Simulation summary

DFT-HSE06 gives Tl₂Ti₂O₅ in #12 a calculated minimum direct band gap of 3.34 eV.
DFT-HSE06 gives Tl₃SeI in #63 a calculated minimum direct band gap of 0.97 eV.
r²SCAN+rVV10 predicts that paraelectric lithium metatantalate has a calculated minimum direct band gap of 3.84 eV. Experimentally, LiTaO3 (R3c) has a smallest direct gap of 4.9 eV (298 K).
HSE06+D3 gives Zr2Se3S3 in Pm a calculated minimum direct band gap of 1.20 eV, a D_calc of 5.03 g/cm^3 and a ΔE vs. competing phases of 45 meV per atom.
DFT-HSE06 predicts that Ca₃PN in #167 has a calculated minimum direct band gap of 1.90 eV.
DFT-HSE06 gives BiSbI2 in C2/m a calculated minimum direct band gap of 1.34 eV.
DFT-HSE06 predicts that AuICl4 in C2/m has a calculated minimum direct band gap of 1.55 eV.
DFT-HSE06 predicts that MgZnMo2O8 in C2/m has a calculated minimum direct band gap of 5.11 eV.